A15 V₃Ge, Pd atom occupying a Ge lattice site (Pd_Ge), sublattice concentration 1/8; PET-OMAD-S (machine-learned potential); ΔE_sub 0.93 eV
Ti3V2CrC6 in C2/m, Sc substituting for Ti (site 1 of 2), 1 in 6; PET-OMat-S (machine-learned potential); ΔE_sub 0.76 eV
Nb5 Ni4 P4 in P-1, Co atom occupying a Ni lattice site (Co_Ni), sublattice concentration 1/8; SCAN+rVV10 (remark: doubtful: it includes the strain energy of another functional's geometry); ΔE_sub 0.39 eV
Ge1 Si1 in Pmm2, Mg atom occupying a Si lattice site (Mg_Si) (site 3 of 5), sublattice concentration 1/16; DFT (PBEsol); ΔE_sub 1.61 eV